crystal & space group & method & net magnetization [μ_B/atom] \\
\hline
MoS$_{3}$Cl & C2, #5 & r²SCAN+D4 & 0.00 \\
potassium bismuth telluride KBi$_{2}$Te$_{4}$ & R$\bar{3}$m, #166 & r²SCAN & 0.00 \\
Sr2MnFeO6 & R3m & r²SCAN+U & 0.40 \\
KCdPO$_{4}$ & Cc, #9 & r²SCAN & 0.00 \\